DFT results

[DFT (LDA)] α-PbO2-structured TiO2 with 2 Ga_Ti and 2 Ta_Ti substitutions in 8 formula units, lowest-energy configuration found, zero stress (remark: the same calculation in r2SCAN+rVV10 missed its lab check; these methods wrongly put other TiO2 phases below rutile; the α-PbO2-type cell's phonons weren't tested): ΔE vs. rutile = -60.5 meV per formula unit